Simulation summary

## ScTiVIr2 in I-4m2
MACE-MPA-0 (machine-learned potential) results
remark: doubtful: it relaxed to a cell whose proportions differ from the given one's by over 8%
atomic volume: 17.9 Å3/atom

## MoN (molybdenum mononitride) in P6₃/mmc, #194
r2SCAN+SOC results
DOS within ~0.4 eV of EF: 0.390 states/eV per atom

## Ag₁₂AlGa₅ in P6̄2m, #189
HSE12s results
remark: doubtful: it includes the strain energy of another functional's geometry
mixing energy relative to Ag₂Al and Ag₂Ga in the P6̄2m structure: -0.303 meV atom⁻¹

## BaCaZnIn in F-43m, (110) surface, 8.3 Å film
HSE06 results
calculated VBM–CBM gap: 0.00 eV

## Sn7Si9 in Cm, neutral Sn-on-Si antisite (site 2 of 9), 48-atom cell, Si-rich
HSE06 results
remark: doubtful: it includes the strain energy of another functional's geometry
formation enthalpy: -0.33 eV

## Ti₃Nb₃Ge₄ in Amm2, #38, neutral germanium vacancy defect (site 2 of 3), 40-atom cell, from the pure elements
PET-OMat-S (machine-learned potential) results
formation enthalpy: 2.59 eV

## IrAl2 in Cmcm, (001) surface, 7.1 Å film
PBEsol results
DOS within ~0.2 eV of EF: 0.453 states/eV per atom

## YP₅ (yttrium pentaphosphide) in P2₁/m, #11, calcium on the yttrium site, 1 in 6
optB88-vdW results
calculated electronic gap between occupied and empty levels: 0.000 eV

## K₂MgH₄ in I4/mmm, #139, (001) surface, 6.7 Å film
PBEsol+D3(BJ) results
remark: doubtful
calculated minimum vertical band gap: 3.748 eV

## Ti₂MnPt₂PdAl₂ in P4̄m2, #115, neutral platinum vacancy defect (next to 4 Al, 4 Pd and 4 Ti), 32-atom cell, from the pure elements
optB88-vdW results
remark: doubtful: it includes the strain energy of another functional's geometry
formation enthalpy: 2.04 eV

## MgYPdAu in F-43m
PBEsol results
enthalpy of formation: -0.77 eV atom⁻¹

## CoNi5Ge2 in Pbam
HSE06 results
DOS within ~0.4 eV of EF: 0.258 states/eV per atom
spin polarization near EF: 31.53 %
maximum atom-resolved spin moment: 1.572 μ_B

## IrBiS in Pca2₁, #29, (100) surface, 12.3 Å film
SevenNet-l3i5+D3(BJ) (machine-learned potential) results
E_surf: 1.22 J/m²

## In₄GaAlAs₆ in C222, #21, tin on the indium site (site 1 of 2), 1 in 8
r2SCAN results
lattice constant a: 5.990 angstrom
lattice constant b: 17.98 angstrom
length of lattice vector c: 5.982 angstrom
average distance from the dopant site to its 4 nearest neighbors: 2.663 angstrom
volumetric strain based on volume per atom: 1.397 %

## Li₂S (dilithium sulfide) in Pnma, #62, (010) surface, 3.8 Å film
HISS results
electron affinity (EA): 1.41 eV

## MgTiTa in P4/nmm, #129, molybdenum on the tantalum site, 1 in 8
r2SCAN results
lattice constant a: 3.274 angstrom
length of lattice vector c: 10.69 angstrom
average distance from the dopant site to its 14 nearest neighbors: 2.982 angstrom
volumetric strain based on volume per atom: -0.632 %

## ScCo₂NiC in P4/mmm, #123, neutral cobalt antisite on the nickel site, 30-atom cell
LDA results
DOS within ~0.4 eV of EF: 0.687 states/eV per atom

## V₂NbGa₂ in P4/mbm, #127
r2SCAN results
enthalpy of formation: -0.24 eV atom⁻¹

## Ni3AsS in Pmc21
HSE06 results
remark: doubtful: it includes the strain energy of another functional's geometry
enthalpy of formation: -0.30 eV atom⁻¹

## ZnMoO4 in P2/c, Ge substituting for O (2-fold site), 12.5% Ge
HSE06 results
remark: doubtful: two programs disagree under PBEsol
mean distance between the dopant and the closest atom: 1.854 angstrom

## UNI in P4/nmm, #129, sheet, 1 layer
BEEF-vdW results
remark: doubtful
calculated VBM–CBM gap: 0.00 eV

## AgCu₄Al₂, (100) film, about 8 Å thick (on the ordered crystal's own axes)
PBEsol results
work function Φ: 4.19 eV

## La₃P₂ in R3̄m, #166, (112̄0) surface, 8.3 Å film
r2SCAN+SOC results
work function Φ: 2.62 eV

## CaZrP₂, (11-20) film, about 9 Å thick (on the ordered crystal's own axes)
optB88-vdW results
DOS within ~0.2 eV of EF: 0.258 states/eV per atom